{"formula": "Ge9Sn", "sg": "R3m, no. 160", "xc": "PET-MAD-S 1.6 (machine-learned potential)", "bulk modulus [GPa]": 57}
{"formula": "Ga2La", "sg": "P6/mmm, no. 191", "case": "same cell size and shape as LaCu2", "xc": "DFT (PBEsol)", "density of states within about 0.2 eV of the Fermi level [states/eV per atom]": 0.560, "mean Fermi velocity [10⁵ m/s]": 4.576}
{"formula": "Co9LaGe4", "sg": "I4/mcm, no. 140", "xc": "DFT (PBE)", "largest spin moment on one atom [μB]": 1.210}
{"formula": "WMoO6", "sg": "P21", "xc": "DFT (PBEsol)", "formation energy [eV per atom]": -2.1}
{"formula": "hexagonal gadolinium oxide", "sg": "P-3m1, no. 164", "case": "+1% (0001) biaxial strain", "xc": "DFT (PBEsol)", "remark": "doubtful", "mean electron effective mass [electron masses]": 3.07}
{"formula": "W2S3Se", "case": "sheet, +2% biaxial strain in its plane", "xc": "DFT (PBE)", "mean electron effective mass [electron masses]": 0.30}
{"formula": "cobalt orthosilicate", "sg": "Fd-3m, no. 227", "case": "+1.6% (110) biaxial strain", "xc": "r2SCAN meta-GGA", "net magnetic moment [μB per atom]": 0.9}
{"formula": "YAl2InN4", "sg": "Cmmm", "xc": "PET-MAD-S 1.6 (machine-learned potential)", "lowest optical phonon at the zone centre (negative if imaginary) [cm⁻¹]": -250.2}